When substitutional La on the Hf site with a paired O vacancy at the 180° domain boundary on the (100) plane in polar Pca2₁ Hf0.5Zr0.5O2 (wall retaining the tetragonal pattern and polar-layer alignment and moving with O kept inside its cation tetrahedron, layer-by-layer cation order along [001], q = +1, defect at reduced coordinates (0, 0, 0) and (0.25, -0.25, -0.25) of the nonpolar parent structure, 3-fold oxygen site, 51 Å² of wall per defect) is calculated with r²SCAN+rVV10 (remark: not checked against measurements; depends on the cell's width), the barrier for the same area of wall without the defect is 0.281 eV.